Simulation summary

| Formula | Space group | Functional | Remark | CaO–CaTe mixing energy (Fm-3m endmembers as reference) [meV atom⁻¹] |
|---|---|---|---|---|
| Ca2TeO | P4/mmm | SOGGA | doubtful: the cell and its end members may not have kept one structure | 683.2 |